We ran transition-state theory on r2SCAN+rVV10 on the etch step (*Si)(*SiH)2SiH + HBr(g) → (*SiH)2SiHBr + *SiH (HBr breaking the Si-Si back bond) on Si(110) with a single hydrogen atom chemisorbed on each first-layer silicon atom (in-plane cell area of 1.25 nm²) (remark: this method missed its lab check on barriers) and found that its log₁₀ of the barrier-crossing rate (s⁻¹ per free site) from the gas phase at 25 °C and 1 Torr is -29.7, its log₁₀ of the barrier-crossing rate (s⁻¹ per free site) from the gas phase at 250 °C and 1 Torr is -15.7, its log₁₀ of the barrier-crossing rate (s⁻¹ per free site) from the gas phase at 600 °C and 1 Torr is -8.1 and its common logarithm of the rate coefficient in s⁻¹ for crossing the barrier from the adsorbed state at 25 °C is -22.6.